{"formula": "amorphous InGaZnO4 of low density (4.75 g/cm³)", "case": "O atom (bonded to 2 In and 1 Ga; 2.55 Å from the defect) at an O vacancy holding one H (charge +1; as H on metal; the missing O was bonded to 2 In and 1 Ga; nearest metals Ga at 1.7 Å, In at 2.1 Å, Zn at 3.3 Å, In at 3.4 Å and In at 3.6 Å)", "xc": "DFT (r2SCAN)", "remark": "not checked against measurements; a learned potential made the glass; includes a lasting rearrangement of the glass; without the cell's charged background, about 0.2 eV higher per unit of positive charge; with the core hole its sign may differ", "O 1s XPS binding energy shift (initial-state approximation) referenced to the mean of all O sites in the defect-free film [eV]": 0.66, "defect-induced initial-state shift in the O 1s binding energy of the same atom [eV]": 0.47}